Calculated properties

a (100)-oriented orthorhombic CaMnOS surface [Cmc2_1] (9.4 Å film) was studied in hybrid DFT (HSE06) (remark: not the ground state), where its maximum atom-resolved spin moment equals 4.177 μ_B.
Within DFT-PBEsol, orthorhombic AuLaS2 [Pmma] is found to have a formation energy from the elements of -1.3 eV atom⁻¹.
Within mBEEF, a (10-10)-oriented hexagonal AlCCrTa surface [P6_3mc] (12.9 Å film) is found to have a total magnetic moment per atom of 0.5 μB/atom.
tetragonal Cl3Li2Tl [P-4m2] was studied in MACE-MPA-0 (machine-learned potential), where its average volume per atom equals 24 Å³/atom.
Within HSEsol, orthorhombic Al2GaHf [F222] is found to have a N(E) within ~0.4 eV of E_F of 0.248 states/eV per atom.
VHf2TaC4 [R-3m] was studied in PET-OMAD-S (machine-learned potential), where its average volume per atom equals 11 Å³/atom.
Within PET-OMat-S (machine-learned potential), substitutional Bi on the Te site in rhombohedral ordered GeSe0.5Te0.5 [R3m] (1 in 7) is found to have an energy of substitution of 1.0 eV.
Within PET-OMat-S (machine-learned potential), a neutral Hf vacancy defect (site 3 of 3) in trigonal CGa6Hf10 [P-31m] (34-atom cell, from the pure elements) is found to have a ΔE_f of 3.7 eV.
Within MACE-MPA-0 (machine-learned potential), a (100)-oriented tetragonal BaGa2Pt2 surface [P4/nmm] (4.4 Å film) is found to have a surface energy σ of 0.6 J/m².
The (110) surface of Rh2PdZn3 [P4/mmm] (8.4 Å film) was studied in r²SCAN+D3(BJ)+SOC (remark: doubtful), where its N(E) within ~0.2 eV of E_F equals 0.504 states/eV per atom.
a (10-10)-oriented trigonal AlPd3Sc2 surface [P-3m1] (7.8 Å film) was studied in DFT (r2SCAN), where its work function equals 3.8 eV.
a (010)-oriented monoclinic Na2O3U surface [C2/m] (5.1 Å film) was studied in optB86b-vdW+U+SOC, where its maximum atom-resolved spin moment equals 1.446 μ_B and its maximum on-site orbital magnetic moment (absolute value) equals 1.448 μ_B.